Computed values

* fluorine-assisted abstraction NH3* + F* → NH2* + HF* on Mo(110) precovered with 7.1 F per nm², 1.12 nm² cell: rev-vdW-DF2 (remark: not checked against measurements; the layer rearranges into a higher form than its reference, and a lower one may exist; an adsorbed state may be short-lived) reaction energy (each species adsorbed separately) 0.75 eV
* AlN(0001) with 0.75 ML NH2 + 0.25 ML NH3 on the surface Al atoms, reaction N-H* + Ru(EtCp)(dmpd) → N-Ru(EtCp)* + Hdmpd (Ru(EtCp)(dmpd) = (2,4-dimethylpentadienyl)(ethylcyclopentadienyl)ruthenium), 1.00 nm² cell: HSE06-D3(BJ)//r2SCAN+rVV10 (remark: not checked against measurements; the polar slab has an unscreened field) reaction energy (from the separated reactants to the separated products) 0.22 eV
* OH-terminated disordered RuO2 layer on Ru(0001) at 3.8 OH/nm², modelling native ruthenium oxide, reaction HfCl4 → HfCl3* + Cl* at a full inhibitor layer of bis(dimethylamino)dimethylsilane (bound by SiMe2(NMe2)2 + H* → SiC4H12N* + C2H7N; 1.9 per nm²), 1.57 nm² cell: r2SCAN+rVV10 (remark: not checked against measurements; one patch of a glass that a learned potential made) reaction energy (from the separated reactants to the adsorbed products) -1.93 eV
* reaction Ti(CH3CH(CH3)O)2* → Ti(CH3CH(CH3)O)* + CH3CH(CH3)O* on N/Ti-terminated TiN(100): rev-vdW-DF2 (remark: this method puts whole depositions too far uphill) reaction energy (each species adsorbed separately) 1.86 eV
* amorphous Al2O3 with 7.2 OH per nm², carrying the product of Mo(cht)(CO)3 → Mo(cht)(CO)2* + CO, reaction Mo(cht)(CO)2* + H2 → Mo(cht)(CO)(H2)* + CO, 1.11 nm² cell: r2SCAN+rVV10 (remark: not checked against measurements; one patch of a glass that a learned potential made; the slab has a lower form) reaction energy (from the separated reactants to the adsorbed products) 1.07 eV, reaction energy (from the separated reactants to the separated products) 1.32 eV, desorption energy of the gaseous product 0.25 eV
* reaction SiH3F(a) → SiH3(a) + F(a) on IrSi(011), Si termination, b < a < c axis convention: optB88-vdW//rev-vdW-DF2 (remark: not checked against measurements) reaction energy (each species adsorbed separately) -1.50 eV
* SiOC(CH3)(CHC(CH3)(O))_ad → acac_ad + Si_ad on iridium (211), acac: acetylacetonate: rev-vdW-DF2 (remark: not checked against measurements) reaction energy (each species adsorbed separately) 0.21 eV
* reaction Al(Me-amd)(CH3)2* → Al(CH3)2* + Me-amd* on Ru(0001), Me-amd: N,N'-dimethylacetamidinate: rev-vdW-DF2 (remark: this method puts whole depositions too far uphill; a bond is so stretched that an adsorbate may be little more than its pieces) reaction energy (each species adsorbed separately) 0.17 eV
* N(CH3)2 ligand dissociation on Al/Sc-terminated Al3Sc(111) (Al(N(CH3)2)I* → AlI* + N(CH3)2*): optB88-vdW//rev-vdW-DF2 (remark: this method puts whole depositions too far uphill) reaction energy (each species adsorbed separately) 0.41 eV
* CH3F(ads) → CH3(ads) + F(ads) on CoSi(100) with mixed Co/Si termination: r2SCAN+rVV10//rev-vdW-DF2 (remark: not checked against measurements; the slab's lower magnetic state isn't used) reaction energy (each species adsorbed separately) -1.91 eV
* phosphosilicate glass with one P to eight Si (modelled as Si32P4O74), reaction P=O + NH3 → P(NH2)-OH of one molecule with one P=O bond, at one 1.45 Å bond picked for a low transition state and for a low product, with the attacked P bonded to 4 O, and the double bond's O to 1 P: rev-vdW-DF2 on r2SCAN+rVV10 geometries (remark: the same calculation in r2SCAN+rVV10 missed its lab check on reaction energies; the glass is a bond-switching model) reaction energy (from the free gas and the empty glass, negative if favourable) 0.00 eV
* conversion of adsorbed AlH(CH3)2 and adsorbed TaBr5 into adsorbed AlH(CH3)2Br and adsorbed TaBr4 on Al-terminated Al3Ta(110): optB88-vdW//rev-vdW-DF2 (remark: this method puts whole depositions too far uphill) reaction energy (each species adsorbed separately) -1.04 eV
* elementary step *N(CH3)2 + *H2O → *HN(CH3)2 + *OH on the W(110) surface: optB88-vdW//rev-vdW-DF2 (remark: not checked against measurements) reaction energy (each species adsorbed separately) -0.63 eV
* Mo(CO)* → Mo* + CO* step on silicon-terminated tetragonal MoSi2(112): rev-vdW-DF2 (remark: this method puts whole depositions too far uphill) reaction energy (each species adsorbed separately) 1.21 eV
* amorphous SiOCN (hydrogen content 11 at.%, cell composition Si40O40N18C10H14), reaction Si-C + H2O → Si-OH + H-C of one molecule with one Si-C bond, lowest found in a search over such bonds: r2SCAN on r2SCAN+rVV10 geometries (remark: the same calculation in r2SCAN+rVV10 missed its lab check on reaction energies; the glass is a bond-switching model) reaction energy (from the free gas and the empty glass, negative if favourable) -2.96 eV
* reaction Al(Me-amd)* → Al* + Me-amd* on Ni(111), Me-amd: N,N'-dimethylacetamidinate: optB88-vdW//rev-vdW-DF2 (remark: this method puts whole depositions too far uphill) reaction energy (each species adsorbed separately) 0.87 eV
* otherwise clean silicon (001)-(2×1) surface, reaction CH2CH(CH3)2* → H* + CH2C(CH3)2(g) (β-hydride elimination; the group's β H atom goes to a surface Si atom that is two bonds from its site) at the two atoms of one dimer (Si-CH2CH(CH3)2 and Si-H), 2.36 nm² cell: rev-vdW-DF2//r2SCAN+rVV10 (remark: not checked against measurements; a state with two lone dangling bonds may have a lower, spin-polarized form) reaction energy (to the separated products) 1.82 eV, reaction energy (to the adsorbed products, before desorption) 0.81 eV, desorption energy of the gaseous product 1.00 eV
* *CH3CH2CH2CH2 → *CH3CH2CH2CH + *H on C54-TiSi2(111) (Si-terminated): RPBE//rev-vdW-DF2 (remark: not checked against measurements) reaction energy (each species adsorbed separately) 0.66 eV
* adsorbate-free amorphous InGaZnO4, etch step *Ga + *OH + HBr(g) → *Ga-Br + H2O(g) (HBr turning OH into H2O, with its Br going to Ga; once the site has reacted with 1 HBr), 1.16 nm² cell: r2SCAN+rVV10 (remark: not checked against measurements; one patch of a glass that a learned potential made; other bonds change too) reaction energy (from the separated reactants to the separated products, at the best site found) -0.92 eV
* splitting of surface-bound BI into adsorbed boron and iodine atoms on Cu(111): r2SCAN+rVV10//rev-vdW-DF2 (remark: not checked against measurements) reaction energy (each species adsorbed separately) 0.03 eV
* a-HfO2 with a surface OH coverage of 6.7 per nm², reaction O-[C5H13O2Si]* + Hf(OtBu)4 → O-Hf(OtBu)3* + [C5H13O2Si]OtBu* (Hf(OtBu)4 = tetrakis(tert-butoxo)hafnium) at a full inhibitor layer of trimethoxy(propyl)silane (bound by Si(nPr)(OMe)3 + H* → SiC5H13O2* + CH4O; 2.5 per nm²), less one molecule per cell,, 1.19 nm² cell: ωB97M-V//r2SCAN+rVV10 (remark: not checked against measurements; one patch of a glass that a learned potential made) reaction energy (from the separated reactants to the adsorbed products) -0.12 eV
* dissociation of adsorbed (CH3)3CNH into (CH3)3CN* and H* on Si-terminated t-WSi2(112) (tetragonal): optB88-vdW//rev-vdW-DF2 (remark: not checked against measurements) reaction energy (each species adsorbed separately) -0.16 eV
* clean InAs (110) facet, reaction Ga (adatom) + In (top layer) → Ga (top layer) + In (adatom) (an adatom's exchange into the top layer), 1.57 nm² cell: HSE06-D3(BJ)//r2SCAN+rVV10 (remark: not checked against measurements) reaction energy -0.31 eV
* cyclo[CCCH2CHCCHCHCH2]* + * → cyclo[CCCH2CHCCCHCH2]* + H* over Rh(211): r2SCAN+rVV10//rev-vdW-DF2 (remark: not checked against measurements; the slab's lower magnetic state isn't used) reaction energy (each species adsorbed separately) -0.38 eV